compound  space group  functional  result
H5 Na1 Pd2  Cmmm, No. 65  r²SCAN  density 5.58 g/cm³; energy above competing phases 45 meV/atom; cohesive energy 2.78 eV/atom; states at Fermi level 0.14 per eV per atom
Al1 Fe2 O8 Sr3  Pmmm, No. 47  r²SCAN  energy of formation -2.59 eV/atom
Mn3 Rb2 Te4  Ibam, No. 72  GGA-PBE  energy of formation -0.56 eV/atom
La3SbO4(OH)  R3m  r²SCAN  volume 17.8 Å³/atom